Calculated properties

Task: estimate the r2SCAN result for a Zn atom (bonded to 5 O; to 4 O without the defect; 3.71 Å from the defect) at interstitial H (charge +1; as a hydroxyl; nearest metals Ga at 2.5 Å, In at 2.7 Å, Zn at 3.0 Å, In at 3.2 Å and Ga at 3.6 Å) in amorphous phase of InGaZnO₄ (270 K/ps quench) (remark: such values missed their lab check; a learned potential made the glass).
Answer: quadrupole coupling C_Q of ⁶⁷Zn 23.5 MHz and field-gradient asymmetry η 0.73